First-principles data

compound, system, theory, remark, result
"In-Ga-Zn oxide (amorphous, 4:2:3 metal atomic ratio)", "In atom (bonded to 5 O at 2.07 to 2.29 Å), quenched structure 4, no defects", LAK on r²SCAN geometries, "such values missed their lab check, which had only other elements; a learned potential made the glass", C_Q(¹¹⁵In) 322 MHz
amorphous In-Ga oxide (In:Ga = 1:1), "In atom (bonded to 5 O; 3.96 Å from the defect) at interstitial H (charge -1; as a hydroxyl; nearest metals Ga at 2.6 Å, In at 2.6 Å, In at 2.6 Å, In at 2.7 Å and In at 3.2 Å)", HSE06 on r²SCAN geometries, "such values missed their lab check, which had only other elements; a learned potential made the glass; it may ionize in a larger cell; metals trap two of the electrons, and in HSE06 such forms are almost never as stable as charge +1", C_Q(¹¹⁵In) 460 MHz
"In-Ga-Zn oxide (amorphous, 2:1:2 metal atomic ratio)", "In atom (bonded to 5 O at 2.10 to 2.28 Å), quenched structure 2, no defects", r²SCAN with semicore states, "such values missed their lab check, which had only other elements; a learned potential made the glass", C_Q(¹¹⁵In) -193 MHz
amorphous InGaZnO4 with a low mass density of 5.53 g cm⁻³, "In atom (bonded to 6 O; 3.60 Å from the defect) at an O vacancy holding two H (charge 0; as two H on metals; the missing O was bonded to 3 In and 1 Ga; nearest metals Ga at 1.9 Å, In at 2.3 Å, In at 2.4 Å, In at 2.8 Å and In at 3.6 Å)", HSE06 on r²SCAN geometries, "such values missed their lab check, which had only other elements; a learned potential made the glass; includes a lasting rearrangement of the glass; the sign means little, as η is near 1", C_Q(¹¹⁵In) 228 MHz
"In-Ga-Zn oxide (amorphous, 5:1:6 metal atomic ratio)", "In atom (bonded to 5 O; 3.29 Å from the defect) at interstitial H (charge +1; as a hydroxyl; nearest metals Zn at 2.5 Å, Zn at 2.6 Å, In at 2.7 Å, In at 3.0 Å and Zn at 3.3 Å)", HSE06 on r²SCAN geometries, "such values missed their lab check, which had only other elements; a learned potential made the glass", C_Q(¹¹⁵In) 214 MHz
"In-Ga-Zn oxide (amorphous, 3:1:2 metal atomic ratio)", "In atom (with a share of the trapped electrons; neighbours O at 2.15, 2.16, 2.23, 2.27 and 2.30 Å; nearest metal In at 2.96 Å; 4.3 Å from the defect) at interstitial H (charge -1; as a hydroxyl; nearest metals In at 2.7 Å, In at 2.8 Å, In at 2.8 Å, Ga at 2.9 Å and Zn at 3.3 Å)", r²SCAN, "such values missed their lab check, which had only other elements; a learned potential made the glass; it may ionize in a larger cell; metals trap two of the electrons, and in HSE06 such forms are almost never as stable as charge +1", C_Q(¹¹⁵In) 168 MHz; asymmetry ηQ of the quadrupole coupling tensor 0.26
amorphous In-Zn oxide (In:Zn = 2:1), "In atom (bonded to 6 O at 2.12 to 2.39 Å), defect-free, quenched sample 2", HSE06 on r²SCAN geometries, "such values missed their lab check, which had only other elements; a learned potential made the glass", C_Q(¹¹⁵In) 232 MHz
"In-Ga-Zn oxide (amorphous, 2:1:1 metal atomic ratio)", "In atom (bonded to 4 O and 1 H; to 5 O without the defect; 1.92 Å from the defect) at an O vacancy holding one H (charge -1; as H on metal; the missing O was bonded to 3 In and 1 Zn; nearest metals Zn at 1.8 Å, In at 2.2 Å, In at 2.7 Å, In at 2.8 Å and In at 3.4 Å)", LAK on r²SCAN geometries, "such values missed their lab check, which had only other elements; a learned potential made the glass; it may ionize in a larger cell; metals trap two of the electrons, and in HSE06 such forms are almost never as stable as charge +1", C_Q(¹¹⁵In) -173 MHz
amorphous In-Ga-Zn oxide (In:Ga:Zn = 10:1:1), "In atom (bonded to 5 O at 2.01 to 2.30 Å), defect-free, quenched sample 3", r²SCAN with semicore states, "such values missed their lab check, which had only other elements; a learned potential made the glass", C_Q(¹¹⁵In) -344 MHz
"In-Ga-Zn oxide (amorphous, 2:2:1 metal atomic ratio)", "In atom (bonded to 6 O; 2.84 Å from the defect) at interstitial H (charge -1; as a hydroxyl; nearest metals Ga at 2.4 Å, Zn at 2.6 Å, Zn at 2.6 Å, In at 2.8 Å and Ga at 2.9 Å)", LAK on r²SCAN geometries, "such values missed their lab check, which had only other elements; a learned potential made the glass; it may ionize in a larger cell; metals trap two of the electrons, and in HSE06 such forms are almost never as stable as charge +1", C_Q(¹¹⁵In) -115 MHz
In2O3 in the amorphous phase, "In atom (bonded to 6 O; to 5 O without the defect; 3.42 Å from the defect) at interstitial H (charge -1; as H on metal; nearest metals In at 1.7 Å, In at 2.0 Å, In at 3.0 Å, In at 3.1 Å and In at 3.1 Å)", r²SCAN, "such values missed their lab check, which had only other elements; a learned potential made the glass; usually not the lowest form at this charge; includes a lasting rearrangement of the glass", C_Q(¹¹⁵In) 215 MHz; asymmetry ηQ of the quadrupole coupling tensor 0.63
"In-Ga-Zn oxide (amorphous, 4:1:1 metal atomic ratio)", "In atom (neighbours O at 2.06, 2.10, 2.12, 2.21 and 2.21 Å; nearest metal Ga at 3.12 Å; 2.29 Å from the defect) at an O vacancy (charge +2; the missing O was bonded to 2 In and 2 Ga; nearest metals Ga at 2.2 Å, In at 2.3 Å, In at 2.5 Å, Ga at 2.8 Å and Zn at 3.3 Å)", HSE06 on r²SCAN geometries, "such values missed their lab check, which had only other elements; a learned potential made the glass; includes a lasting rearrangement of the glass", C_Q(¹¹⁵In) -234 MHz; asymmetry ηQ of the quadrupole coupling tensor 0.81